Calculated properties

orthorhombic Cs2GeP2 (Ibam, orthorhombic) by r²SCAN+rVV10 → m*h,∥c 0.60 mₑ, hole effective mass along b 1.4 mₑ, hole effective mass along the a axis 1.8 mₑ
monoclinic CdGaCl5 (C2/c, monoclinic) by r²SCAN+rVV10 → hole band mass in a direction inclined at 14° to [001] 3.0 mₑ, m* of holes at 14° from the normal to (100) 5.0 mₑ, hole effective mass along b 9.4 mₑ
Ba6Rh2PBr3 (C2/m) by r²SCAN+rVV10 → hole mass 4° off the a-axis 1.9 mₑ, hole effective mass along b 2.3 mₑ, mh* (4° from c*) 21 mₑ
tetragonal RaNH (I4mm, tetragonal) by r²SCAN → effective mass of holes in the a–b plane 0.76 mₑ, m*h,∥c 1.7 mₑ
monoclinic C2H5O6P (P21/c, monoclinic) by r²SCAN+rVV10 → hole effective mass along b 5.1 mₑ
monoclinic Ba4WN4Cl2 (P21/m, monoclinic) by r²SCAN+rVV10 → hole effective mass along the a axis 1.2 mₑ, hole effective mass along b 4.4 mₑ
monoclinic Tl3Ca2PaS6 (C2/m, monoclinic) by r²SCAN+rVV10 → mh* (4° from c*) 0.38 mₑ, hole mass 4° off the a-axis 1.2 mₑ, hole effective mass along b 1.4 mₑ
trigonal Mg2VI6 (P-31m, trigonal) by r²SCAN+U+rVV10 → effective mass of holes in the a–b plane 4.4 mₑ, m*h,∥c 8.1 mₑ